Simulation summary

Task: estimate the DFT-r2SCAN result for Cu₂BaBP (space group I4mm).
Answer: volume 17.7 Å³/atom

Q: What does rSCAN give for Mg4SeTe3 (space group R3m) (remark: doubtful: it includes the strain energy of another functional's geometry)?
A: The energy of formation is -1.14 eV/atom.

Q: What does PET-OMAD-S (machine-learned potential) give for SrPbCl4 (space group P4/mmm)?
A: The energy of formation is -1.87 eV/atom.

Q: What does DFT-r2SCAN give for Na2PdClBr3 (space group Amm2) (remark: doubtful)?
A: The mean electronic relative permittivity is 3.330 and the long-wavelength refractive index (mean over directions) is 1.825.

Q: What does r²SCAN+D3(BJ)-ATM give for SnAg₂MgS₄ (space group P4̄2m)?
A: The mean electron mass is 0.20 m_e.

Task: estimate the SevenNet-l3i5 (machine-learned potential) result for B₂NP (space group R3m) (under biaxial strain of +0.75% in the (0001) plane) (remark: without LO-TO splitting).
Answer: top optical phonon 1052 cm-1

Task: estimate the optB88-vdW result for GaIn₂P₃ (space group I4̄m2).
Answer: volume 25.0 Å³/atom

Task: estimate the DFT-r2SCAN result for Mn2GeS4 (space group I-42m) (remark: doubtful: it relaxed to a cell whose proportions differ from the given one's by over 8%).
Answer: net moment 0.00 μB/atom

Task: estimate the DFT-r2SCAN result for Ti2Hf3WC3 (space group P3m1).
Answer: volume 14.6 Å³/atom

Task: estimate the DFT-PBEsol result for V2MoO8 (space group Cmm2) (+2% uniaxial strain along [100]).
Answer: energy relative to the unstrained cell 3.623 meV/atom and uniaxial stress, positive in tension 4.639 GPa

Task: estimate the HSEsol result for MgNbCo2 (space group P4/mmm).
Answer: bulk modulus 103 GPa

Task: estimate the DFT-HSE06 result for PdNiTi₂La (space group I4mm).
Answer: volume 19.5 Å³/atom

Task: estimate the DFT-PBEsol result for CdBa₂F₆ (space group Immm).
Answer: mean electron mass 0.60 m_e

Q: What does DFT-r2SCAN give for Pb₅Se₄Te (space group R3̄m) (under biaxial strain of -2% in the (0001) plane)?
A: The energy relative to the unstrained cell is 5.657 meV/atom and the mean in-plane stress, positive in tension is -1.511 GPa.

Q: What does TPSS give for Ga₄As₂BiP (space group I4̄) (remark: doubtful: the gap is so narrow that the bands may be crossed or inverted)?
A: The computed band gap is 0.05 eV.

Task: estimate the MS0 result for RhTa (space group P2₁/m).
Answer: volume 15.5 Å³/atom

Q: What does DFT-PBEsol give for Ir₄YMg (space group F4̄3m)?
A: The Drude plasma energy (mean over directions) is 3.410 eV, the resistivity times mean free path, ρλ (mean over directions) is 13.29 10⁻¹⁶ Ω m², the Poisson's ratio (Hill average) is 0.353, the longitudinal speed of sound in a polycrystal is 4.626 km/s, the transverse speed of sound in a polycrystal is 2.205 km/s and the elastic Debye temperature is 287.8 K.

Q: What does PET-OMat-S (machine-learned potential) give for Zn₃IrSc₄ (space group P4/mmm)?
A: The energy of formation is -0.57 eV/atom.

Q: What does DFT (LDA) give for Ta₂C (ditantalum carbide) (space group R3̄m)?
A: The density of states within about 0.2 eV of the Fermi level is 0.606 states/eV per atom and the mean Fermi velocity is 3.954 10⁵ m/s.

Q: What does PET-OMat-S (machine-learned potential) give for GaCoRuZr (space group F4̄3m)?
A: The volume is 14.8 Å³/atom.

Q: What does DFT-HSE06 give for AlV₃ (space group P4/mmm) (under biaxial strain of -2.4% in the (100) plane)?
A: The lowest optical phonon at the zone centre (negative if imaginary) is 162.0 cm⁻¹.

Task: estimate the SevenNet-l3i5 (machine-learned potential) result for Ni₂LaBaSb₂ (space group P3̄m1).
Answer: lowest optical phonon at the zone centre (negative if imaginary) 60.87 cm⁻¹

Task: estimate the DFT-r2SCAN result for stannite CdCu₂SiTe₄ (space group I4̄2m) (uniaxial [100] strain of -2%).
Answer: lowest optical phonon at the zone centre (negative if imaginary) 43.93 cm⁻¹

Q: What does r²SCAN+SOC give for SnMo₃W₃Ge (space group R3)?
A: The density of states within about 0.2 eV of the Fermi level is 0.471 states/eV per atom.